We ran RPBE//rev-vdW-DF2 on the reaction Ru(cymene)(chd)* + O* → Ru(cyclo[C(CH(CH2)(CH3))CHCHC(CH3)CHCH])(chd)* + OH* on Ru(10-15) (chd: 1,3-cyclohexadiene, cymene: p-cymene) (remark: this method puts whole depositions too far uphill) and found that its reaction energy with each species adsorbed separately is 0.62 eV.